Computed values

| crystal | space group | theory | formation energy [eV per atom] |
|---|---|---|---|
| In3SnSi4O14 | P2 | DFT (r2SCAN) | -2.43 |
| orthorhombic ordered SnSe0.5S0.5 | Pmc2_1, No. 26 | r2SCAN+rVV10 | -0.49 |
| monoclinic Fe2PtO5 (iron platinum oxide) | C2/c, No. 15 | r2SCAN+U | -1.33 |
| orthorhombic scandium nickel borocarbide (ScNi2B2C) | Cmcm, No. 63 | DFT (r2SCAN) | -0.41 |